Calculated properties

intermetallic SrPdGa4 (space group Cmcm) by DFT-r2SCAN => ρ 6.681 g/cm^3, avg. NN distance rNN 2.676 angstrom, cell length a 4.340 angstrom, unit cell dimension b 16.02 angstrom, length of lattice vector c 6.762 angstrom, average distance between each Ga atom and its closest neighbour 2.639 angstrom
intermetallic AgCu2Al3In (space group Amm2) by DFT-r2SCAN => ρ 6.435 g/cm^3, avg. NN distance rNN 2.668 angstrom, cell length a 4.029 angstrom, unit cell dimension b 4.026 angstrom, length of lattice vector c 27.41 angstrom, average nearest-neighbor distance around Al (CN = 12) 2.856 angstrom
Ni3Si2Ge2 (space group Cm) by DFT-r2SCAN => ρ 6.614 g/cm^3, avg. NN distance rNN 2.348 angstrom, average nearest-neighbor distance around Si (CN = 6) 2.422 angstrom, average nearest-neighbor distance around Ge (CN = 6) 2.434 angstrom
GeSnC3 (space group Imm2) by DFT-r2SCAN => ρ 6.107 g/cm^3, avg. NN distance rNN 1.797 angstrom, cell length a 3.199 angstrom, unit cell dimension b 16.20 angstrom, length of lattice vector c 4.773 angstrom, average nearest-neighbor distance around Sn (CN = 4) 2.172 angstrom
Sr3Zn3CdIn2Ga6 (space group C2) by DFT-r2SCAN => ρ 6.118 g/cm^3, avg. NN distance rNN 2.742 angstrom, cell length a 6.235 angstrom, unit cell dimension b 11.31 angstrom, length of lattice vector c 9.868 angstrom, angle between the a and c axes of the conventional cell 108.0 °
BaMgCdPAs (space group Cmc21) by DFT-r2SCAN => ρ 4.975 g/cm^3, avg. NN distance rNN 2.771 angstrom, cell length a 4.253 angstrom, unit cell dimension b 17.71 angstrom, length of lattice vector c 6.733 angstrom, average nearest-neighbor distance around Mg (CN = 9) 3.067 angstrom
CaMg3Ge8O20 (space group Pm) by DFT-r2SCAN => ρ 5.110 g/cm^3, avg. NN distance rNN 1.880 angstrom, cell length a 7.326 angstrom, unit cell dimension b 5.649 angstrom, length of lattice vector c 7.962 angstrom, angle between the a and c axes of the conventional cell 90.12 °
intermetallic FeCo4Pd2Pt3 (space group Pmm2) by DFT-PBEsol => ρ 14.00 g/cm^3, avg. NN distance rNN 2.616 angstrom, cell length a 2.650 angstrom, unit cell dimension b 3.676 angstrom, length of lattice vector c 13.27 angstrom, average nearest-neighbor distance around Pt (CN = 12) 2.631 angstrom
indium germanide InGe3 (space group I4/mmm) by DFT-r2SCAN => ρ 6.686 g/cm^3, avg. NN distance rNN 2.951 angstrom, cell length a 5.291 angstrom, length of lattice vector c 5.903 angstrom, average nearest-neighbor distance around In (CN = 14) 3.222 angstrom, average nearest-neighbor distance around Ge (CN = 14) 3.222 angstrom
intermetallic Mo12Sn3Pb (space group Fm-3) by DFT-r2SCAN => ρ 10.65 g/cm^3, avg. NN distance rNN 2.617 angstrom, cell length a 10.23 angstrom, average nearest-neighbor distance around Sn (CN = 12) 2.851 angstrom, average nearest-neighbor distance around Pb (CN = 12) 2.882 angstrom
copper hafnium zirconium telluride Cu4HfZrTe6 (space group Cm) by DFT-PBEsol => ρ 7.472 g/cm^3, avg. NN distance rNN 2.609 angstrom, cell length a 20.11 angstrom, unit cell dimension b 4.007 angstrom, length of lattice vector c 7.188 angstrom, angle between the a and c axes of the conventional cell 98.25 °
In4TeSe2S (space group P2/m) by HSE06+D3 => ρ 5.209 g/cm^3, avg. NN distance rNN 2.623 angstrom, cell length a 7.016 angstrom, unit cell dimension b 4.067 angstrom, length of lattice vector c 17.36 angstrom, angle between the a and c axes of the conventional cell 90.81 °